Simulation summary

At the transition-state theory on PBEsol with r²SCAN+rVV10's prefactor level, an isolated Cu adatom at an Ag-alloyed A-type step edge on Cu(111) (Ag in alternate edge sites) (remark: the same calculation in r2SCAN+rVV10 missed its lab check on barriers; the added element's arrangement is assumed; the prefactor is assumed, and may be tenfold off) shows a frequency per pathway of exchange descent at the step edge at 25 °C of 3.4e+06 s⁻¹, a frequency per pathway of exchange descent at the step edge at 100 °C of 4.8e+07 s⁻¹, a frequency per pathway of exchange descent at the step edge at 250 °C of 1e+09 s⁻¹ and a frequency per pathway of exchange descent at the step edge at 400 °C of 5.5e+09 s⁻¹.
According to binary-encounter-Bethe (BEB) theory on Hartree-Fock orbitals with an ωB97M-V threshold, gaseous Ru(PMe3) (name: (trimethylphosphine)ruthenium) (remark: not checked against measurements; Hartree-Fock's electronic state may differ from DFT's) has a 8 eV total electron ionisation (EI) cross-section of 1.07 Å², a 10 eV total electron ionisation (EI) cross-section of 2.02 Å², a 12 eV total electron ionisation (EI) cross-section of 3.02 Å², a 15 eV total electron ionisation (EI) cross-section of 4.78 Å², a 20 eV total electron ionisation (EI) cross-section of 8.40 Å² and a 30 eV total electron ionisation (EI) cross-section of 13.5 Å².